Simulation summary

| formula | space group | case | theory | remark | result |
|---|---|---|---|---|---|
| Al₂YGe₂(112̄0) surface | P3̄m1, trigonal | t_film = 4.2 Å | PBEsol | - | average DOS within approximately ±0.2 eV of the Fermi level 0.466 states/eV per atom |
| NiCoSi₄(112̄0) surface | R3̄m, rhombohedral | t_film = 5.7 Å | LDA | doubtful | average DOS within approximately ±0.2 eV of the Fermi level 0.557 states/eV per atom |
| ε-Ti₂N | - | - | WC | - | average DOS within approximately ±0.2 eV of the Fermi level 0.500 states/eV per atom |
| Ti₂CSi(100) surface | Imm2, orthorhombic | t_film = 8.8 Å | LDA | - | average DOS within approximately ±0.2 eV of the Fermi level 0.910 states/eV per atom |
| WTiGe₂Si₂(110) surface | F222, orthorhombic | t_film = 6.2 Å | rev-vdW-DF2 | - | average DOS within approximately ±0.2 eV of the Fermi level 0.580 states/eV per atom |
| WNbS₄ | Pmma, orthorhombic | 2D sheet, layer count 2 | PBE | - | average DOS within approximately ±0.2 eV of the Fermi level 0.465 states/eV per atom |
| MnBe₂(101̄0) surface | P6₃/mmc, hexagonal | t_film = 10.7 Å | PBE | doubtful | average DOS within approximately ±0.2 eV of the Fermi level 0.768 states/eV per atom |
| Al₂MgSi₂(112̄0) surface | P3̄m1, trigonal | t_film = 8.1 Å | PBEsol | - | average DOS within approximately ±0.2 eV of the Fermi level 0.126 states/eV per atom |
| C49 HfSi₂(001) surface | Cmcm, orthorhombic | t_film = 3.6 Å | PBE | - | average DOS within approximately ±0.2 eV of the Fermi level 0.622 states/eV per atom |
| Pd₂Co₃(001) surface | C2/m, monoclinic | t_film = 8.2 Å | PBEsol | - | average DOS within approximately ±0.2 eV of the Fermi level 1.179 states/eV per atom; spin polarization around the Fermi energy -73.25 %; largest atomic spin magnetic moment 1.943 μ_B |
| AuCu3-type Sn₃La(111) surface | - | t_film = 8.3 Å | PBEsol | doubtful | average DOS within approximately ±0.2 eV of the Fermi level 0.661 states/eV per atom |
| VHfSi(100) surface | P4/nmm, tetragonal | t_film = 9.1 Å | r2SCAN+rVV10 | - | average DOS within approximately ±0.2 eV of the Fermi level 0.789 states/eV per atom |
| Ni2GeSi | P21 | (001) surface, 14.1 Å film | PBE | - | average DOS within approximately ±0.2 eV of the Fermi level 0.466 states/eV per atom |
| NbTiO₄ | I4̄m2, tetragonal | - | RPBE | - | average DOS within approximately ±0.2 eV of the Fermi level 0.552 states/eV per atom; spin polarization around the Fermi energy 65.65 %; largest atomic spin magnetic moment 0.415 μ_B |
| L12 AuCu₃ | - | - | PBEsol | - | average DOS within approximately ±0.2 eV of the Fermi level 0.296 states/eV per atom; average Fermi velocity 8.492 10⁵ m/s |
| MoN | I4/mmm | (110) surface, 4.0 Å film | PBE | - | average DOS within approximately ±0.2 eV of the Fermi level 0.435 states/eV per atom |
| NiPtSi₂(010) surface | Pmc2₁, orthorhombic | t_film = 11.7 Å | r2SCAN+rVV10+SOC | - | average DOS within approximately ±0.2 eV of the Fermi level 0.481 states/eV per atom |
| TaSe2 | P63/mmc | - | PBE+D3(BJ) | - | average DOS within approximately ±0.2 eV of the Fermi level 0.815 states/eV per atom |
| PtCuSn2 | P-3m1 | (11-20) surface, 4.1 Å film | PBEsol | - | average DOS within approximately ±0.2 eV of the Fermi level 0.389 states/eV per atom |
| Al₃CuAg(112̄0) surface | P3m1, trigonal | t_film = 8.4 Å | PBE | doubtful | average DOS within approximately ±0.2 eV of the Fermi level 0.259 states/eV per atom |
| anti-CdCl2-type Y₂C | - | - | PBE | - | average DOS within approximately ±0.2 eV of the Fermi level 0.913 states/eV per atom; average Fermi velocity 2.180 10⁵ m/s |
| NbW | Cmmm | (010) surface, 11.4 Å film | LDA | - | average DOS within approximately ±0.2 eV of the Fermi level 0.858 states/eV per atom |
| NiY | - | (001)-oriented film, thickness ≈ 11 Å, Al substituted for the outermost Ni | PBE | - | average DOS within approximately ±0.2 eV of the Fermi level 1.001 states/eV per atom |
| WTa₂N₃ | - | (101̄0)-oriented film, ~9 Å thick, indexed on the ordered crystal's axes, outermost N replaced by C | PBEsol | - | average DOS within approximately ±0.2 eV of the Fermi level 0.477 states/eV per atom |